When Ag₂PbGeTe₄ (space group Ama2, orthorhombic) (-2.4% isotropic strain within the (001) plane) is calculated with r2SCAN, the calculated smallest direct gap is 0.757 eV. When PbAl2ZrO6 (space group R32) is calculated with PBE, the mean electron mass is 1.33 m_e. When Ca (calcium) (space group Fm3̄m, cubic) (at p = 8 GPa) is calculated with MACE-MPA-0 (machine-learned potential), the bulk modulus is 40 GPa. Experiment gives Ca (fcc, Fm-3m) at ambient pressure a bulk modulus of 17.2 GPa (298 K, annealed). When TiOsP (space group P-62m) (-3% biaxial strain in the (10-10) plane, other dimensions held) is calculated with PBE (remark: doubtful: the average over energy may be far from the value at the Fermi level itself, and can even change the other way), the density of states within about 0.2 eV of the Fermi level is 0.692 states/eV per atom. When Sr2HfNbO6 (space group P4/mmm) is calculated with RPBE (remark: doubtful: it includes the strain energy of another functional's geometry), the energy of formation is -2.90 eV/atom. We ran r2SCAN on Mn₂PtNi₅ (space group P4/mmm, tetragonal) and found that its net moment is 1.35 μB/atom. When Sr₃ZrTi₂O₉ (space group P4/mmm, tetragonal) is calculated with rigid-ion Morse (force field), the elastic constant C44 is 99.68 GPa, the Poisson's ratio (Hill average) is 0.254, the longitudinal speed of sound in a polycrystal is 7.785 km/s, the transverse speed of sound in a polycrystal is 4.468 km/s and the elastic Debye temperature is 629.4 K. We ran HSEsol on an ultrathin sheet of GaTe (gallium telluride) and found that its calculated band gap is 2.22 eV. When an ultrathin sheet of LiAlI₄ (lithium tetraiodoaluminate) is calculated with AM05, the ionization energy is 5.62 eV. When CrMoN₂ (space group P6₃/mmc, hexagonal) (+3.6% biaxial strain in (0001), no Poisson relaxation) is calculated with optB88-vdW, the density of states within about 0.2 eV of the Fermi level is 0.756 states/eV per atom, the energy relative to the unstrained cell is 49.26 meV/atom and the mean in-plane stress, positive in tension is 22.97 GPa. When Pb3S2Se (space group P-3m1) is calculated with PBE (remark: doubtful), the hole mass (harmonic mean over directions) is 0.149 m_e. We ran LAK on Pb3MgSe4 (space group R-3m) and found that its mean electron mass is 0.28 m_e.